LAK on r2SCAN geometries predicts that an H atom (neighbours Zn at 1.63 Å (which has 3 O), Zn at 1.65 Å (3 O); nearest O at 2.82 and 2.85 Å) at an O vacancy holding one H (charge +1; as H on metal; the missing O was bonded to 3 Zn; nearest metals Zn at 1.7 Å, Zn at 1.8 Å, Zn at 2.7 Å, Zn at 2.9 Å and Zn at 3.2 Å) in In-Zn-O in the amorphous phase (In:Zn at. ratio 1:2) (remark: such values missed their lab check, which had only other elements; a learned potential made the glass) has a quadrupole coupling C_Q of ²H of 0.059 MHz and a field-gradient asymmetry η of 0.78.

LAK on r2SCAN geometries gives an H atom (neighbours In at 1.85 Å (which has 4 O), In at 1.97 Å (3 O); nearest O at 2.43 and 2.56 Å) at an O vacancy with one H 3.1 Å away (charge -1; as H on metal; the missing O was bonded to 3 In; the metals nearest to the vacant site are In at 1.5 Å, In at 2.1 Å, In at 2.4 Å, Zn at 2.4 Å and In at 3.6 Å) in amorphous In-Zn oxide (In:Zn = 2:1) (remark: such values missed their lab check, which had only other elements; a learned potential made the glass; it may ionize in a larger cell; metals trap two of the electrons, and in HSE06 such forms are almost never as stable as charge +1; includes a lasting rearrangement of the glass) a quadrupole coupling C_Q of ²H of 0.054 MHz and a field-gradient asymmetry η of 0.30.

LAK on r2SCAN geometries predicts that an H atom (neighbours Ga at 1.55 Å (which has 4 O); nearest O at 2.35 and 2.44 Å) at interstitial H (charge -1; as H on metal; nearest metals Ga at 1.6 Å, Ga at 2.3 Å, Ga at 2.6 Å, Ga at 3.0 Å and Ga at 3.2 Å) in Ga-Zn-O in the amorphous phase (Ga:Zn at. ratio 5:1) (remark: such values missed their lab check, which had only other elements; a learned potential made the glass; usually not the lowest form at this charge) has a quadrupole coupling C_Q of ²H of 0.081 MHz and a field-gradient asymmetry η of 0.19.

HSE06 on r2SCAN geometries predicts that an H atom (neighbours Ga at 1.54 Å (which has 5 O), Ga at 2.13 Å (3 O); nearest O at 2.32 and 2.52 Å) at an O vacancy holding one H (charge -1; as H on metal; the missing O was bonded to 3 Ga; nearest metals Ga at 1.7 Å, Ga at 1.7 Å, Ga at 2.0 Å, Ga at 3.3 Å and Ga at 3.3 Å) in amorphous Ga$_{2}$O$_{3}$ (a-Ga$_{2}$O$_{3}$) (remark: such values missed their lab check, which had only other elements; a learned potential made the glass; metals trap two of the electrons) has a quadrupole coupling C_Q of ²H of 0.089 MHz and a field-gradient asymmetry η of 0.01.

LAK on r2SCAN geometries gives an H atom (neighbours Zn at 1.65 Å (which has 3 O), Ga at 1.73 Å (4 O); nearest O at 2.43 and 2.55 Å) at interstitial H (charge -1; as H on metal; nearest metals Zn at 1.6 Å, Ga at 1.7 Å, Ga at 3.5 Å, In at 3.5 Å and In at 3.6 Å) in amorphous indium gallium zinc oxide with an atomic ratio of In:Ga:Zn = 1:1:2 (remark: such values missed their lab check, which had only other elements; a learned potential made the glass; usually not the lowest form at this charge) a quadrupole coupling C_Q of ²H of 0.087 MHz and a field-gradient asymmetry η of 0.12.

DFT (r2SCAN) gives an H atom (of a hydroxyl; nearest O at 0.991 and 1.80 Å; its O has Ga at 1.91 Å (which has 4 O), In at 2.29 Å (6 O), In at 2.33 Å (6 O)) at interstitial H (charge +1; as a hydroxyl; nearest metals Ga at 2.4 Å, Ga at 2.5 Å, In at 2.5 Å, Ga at 2.6 Å and In at 2.8 Å) in In-Ga-O in the amorphous phase (In:Ga at. ratio 1:2) (remark: such values missed their lab check, which had only other elements; a learned potential made the glass) a quadrupole coupling C_Q of ²H of 0.217 MHz and a field-gradient asymmetry η of 0.01.

DFT (r2SCAN) predicts that an H atom (neighbours Ga at 1.57 Å (which has 3 O), In at 2.03 Å (4 O); nearest O at 2.59 and 2.65 Å) at an O vacancy holding one H (charge -1; as H on metal; the missing O was bonded to 1 In and 2 Ga; nearest metals In at 1.7 Å, Ga at 1.9 Å, Ga at 2.4 Å, In at 3.2 Å and Ga at 3.4 Å) in In-Ga-O in the amorphous phase (In:Ga at. ratio 2:1) (remark: such values missed their lab check, which had only other elements; a learned potential made the glass; it may ionize in a larger cell; metals trap two of the electrons, and in HSE06 such forms are almost never as stable as charge +1) has a quadrupole coupling C_Q of ²H of 0.090 MHz and a field-gradient asymmetry η of 0.09.